With DFT (PBEsol), we obtain for K2CdSnBi2 (P3m1) (on the lattice of K2PbSnBi2) a lowest ω_opt(Γ) (< 0 if imaginary) of 17.72 cm^-1.
With HSE06 hybrid DFT, we obtain for Cu₂CdGeS₂Se₂ (C2, No. 5) a theoretical minimum direct energy gap of 1.231 eV.
With HSE06 hybrid DFT, we obtain for HfBe2 (P6/mmm) a lowest ω_opt(Γ) (< 0 if imaginary) of 367.0 cm^-1.
Calculations on CaSn₂O₅ (Cmcm, No. 63) with DFT (PBEsol) yield a theoretical electronic band gap of 1.7 eV.